DFT results

Task: estimate the WC result for Li2CuPS4 in I-4.
Answer: computed band gap 2.07 eV

Task: estimate the optB88-vdW result for Ta3ZrW2 in P4/mmm (in the Ta3NbW2 lattice).
Answer: computed band gap 0.00 eV

Task: estimate the DD-r2SCANH result for Cs2AgF3 in Immm.
Answer: computed band gap 6.50 eV

Q: What does PBEsol give for pyrite-type PtN2 (uniaxial strain ∥ [001]: +0.75%)?
A: The computed band gap is 1.54 eV.